Within r2SCAN+rVV10, NiSe4 in P21/c is found to have a formation energy from the elements of -0.13 eV per atom. Within r2SCAN+rVV10, PtCa$_6$Sb$_2$ in P-62m is found to have a formation energy from the elements of -0.93 eV per atom. Mg2Ni3O8 in P63mc was studied in r2SCAN+U, where its formation energy from the elements equals -1.42 eV per atom. Within r²SCAN, AlGa$_2$Ba$_2$ in C2/m is found to have a formation energy from the elements of -0.42 eV per atom. Ta$_4$Ti$_2$C$_3$P$_3$ in C2/c was studied in r²SCAN, where its formation energy from the elements equals -1.00 eV per atom. Within r²SCAN, Ru$_2$Mn in Cm is found to have a formation energy from the elements of -0.02 eV per atom. VCrS$_4$ in P-6m2 was studied in r2SCAN+rVV10, where its formation energy from the elements equals -0.88 eV per atom. Zn$_3$Rh$_4$Sb in I4/mmm was studied in r²SCAN, where its formation energy from the elements equals -0.51 eV per atom. IrTa$_2$Ti$_2$ in I4/mmm was studied in r²SCAN, where its formation energy from the elements equals -0.42 eV per atom. Within r2SCAN+rVV10, SiOCl$_2$ in P-1 is found to have a formation energy from the elements of -2.07 eV per atom. CoHfSi in Pnma was studied in r²SCAN, where its formation energy from the elements equals -0.80 eV per atom. Within r²SCAN, EuNH$_{11}$B$_2$ in Pnma is found to have a formation energy from the elements of -0.41 eV per atom. C$_{15}$H$_{14}$FeO$_4$ in Cc was studied in r2SCAN+rVV10, where its formation energy from the elements equals -0.23 eV per atom. Ba$_6$AsTe$_2$I$_3$ in C2/m was studied in r2SCAN+rVV10, where its formation energy from the elements equals -1.84 eV per atom. Within r2SCAN+U, Ga$_2$NiO$_4$ in Cm is found to have a formation energy from the elements of -1.93 eV per atom. Within r²SCAN, IrRh$_2$S$_6$ in C2/m is found to have a formation energy from the elements of -0.51 eV per atom. La3Rh2Pd2Sn4 in Immm was studied in r²SCAN, where its formation energy from the elements equals -0.88 eV per atom. Within r²SCAN, InCo$_2$La$_2$ in Immm is found to have a formation energy from the elements of -0.15 eV per atom. MnCo$_2$Se$_6$ in C2/m was studied in r2SCAN+rVV10, where its formation energy from the elements equals -0.41 eV per atom. CuP in Cmcm was studied in r²SCAN, where its formation energy from the elements equals -0.03 eV per atom. Within r²SCAN, Cu$_2$Ni$_9$Mn in P4/mmm is found to have a formation energy from the elements of -0.03 eV per atom. Within r²SCAN, Ca2Cu4GaSn3 in P-4m2 is found to have a formation energy from the elements of -0.32 eV per atom. PdRhP in P4/nmm was studied in r²SCAN, where its formation energy from the elements equals -0.69 eV per atom. Cs2CeHoSe4 in P-3m1 was studied in r2SCAN+rVV10, where its formation energy from the elements equals -2.02 eV per atom. SnSc$_3$Rb$_3$Se$_8$ in R-3m was studied in r2SCAN+rVV10, where its formation energy from the elements equals -1.58 eV per atom. VHg$_3$Se$_2$F$_6$ in C2/m was studied in r2SCAN+U+rVV10, where its formation energy from the elements equals -1.89 eV per atom. Within r2SCAN+rVV10, SrK$_2$CsCl$_5$ in Immm is found to have a formation energy from the elements of -2.45 eV per atom. U$_3$CdCs$_2$O$_{12}$ in R-3m was studied in r²SCAN, where its formation energy from the elements equals -2.63 eV per atom. Within r²SCAN, Mn2AlC in R3m is found to have a formation energy from the elements of -0.18 eV per atom. Within r²SCAN, Ir$_3$Ba$_2$SbO$_{12}$ in C2 is found to have a formation energy from the elements of -1.52 eV per atom. Al$_2$GaBiS$_6$ in C2/c was studied in r2SCAN+rVV10, where its formation energy from the elements equals -0.87 eV per atom. Within r2SCAN+U+rVV10, C$_4$H$_{12}$N$_2$O$_{10}$P$_2$V$_2$ in P2$_1$/c is found to have a formation energy from the elements of -1.22 eV per atom.